PBE0-D3(BJ)//ωB97X-D3(BJ) predicts that the protolytic cleavage of a ligand from WCl5 by CH3C(O)OH yielding W(CH3C(O)O)Cl4 and HCl in the gas phase (remark: the same calculation in ωB97M-V missed its lab check on transition metals' reaction enthalpies; strong spin-orbit coupling is left out) has a ΔH_rxn at 298 K of -29.9 kJ/mol.

CCSD(T)//ωB97X-D3(BJ) gives the gas-phase insertion Ga(CH3)3 + SiHCl → Ga(SiHClCH3)(CH3)2 a ΔH_rxn at 298 K of -209.1 kJ/mol.

CCSD(T)//ωB97X-D3(BJ) gives the vapor-phase ligand metathesis of TaI5 with SiCl4 giving TaClI4 and SiCl3I (remark: not checked against measurements) a ΔH_rxn at 298 K of 9.5 kJ/mol.

PW6B95-D3(BJ)//ωB97X-D3(BJ) predicts that the vapor-phase ligand metathesis of SnHCl3 with AlH3 giving SnH2Cl2 and AlH2Cl (remark: not checked against measurements) has a ΔH_rxn at 298 K of -84.4 kJ/mol.

PW6B95-D3(BJ)//ωB97X-D3(BJ) predicts that the gas-phase abstraction Ga(C2H5)3 + NH2 → Ga(C2H4)(C2H5)2 + NH3 has a ΔH_rxn at 298 K of -82.3 kJ/mol.

ωB97M-V//ωB97X-D3(BJ) predicts that the gas-phase protolysis MoBr4 + N2H4 → Mo(NH2NH)Br3 + HBr (remark: this method missed its lab check on transition metals' reaction enthalpies) has a ΔH_rxn at 298 K of -12.1 kJ/mol, a reaction free energy ΔG at 100 °C and 1 bar of -12.2 kJ/mol, a reaction free energy ΔG at 200 °C and 1 bar of -13.0 kJ/mol, a reaction free energy ΔG at 300 °C and 1 bar of -14.1 kJ/mol and a reaction free energy ΔG at 400 °C and 1 bar of -15.4 kJ/mol.

PW6B95-D3(BJ)//ωB97X-D3(BJ) predicts that the gas-phase abstraction Ru(C2H5)Cp(CO)2 + O → Ru(C2H4)Cp(CO)2 + OH (remark: the same calculation in ωB97M-V missed its lab check on transition metals' reaction enthalpies) has a ΔH_rxn at 298 K of -54.2 kJ/mol.

PBE0-D3(BJ)//ωB97X-D3(BJ) predicts that the gas-phase protolysis Ga(C2H5)(OH)2 + H2O → Ga(OH)3 + C2H6 has a ΔH_rxn at 298 K of -57.8 kJ/mol.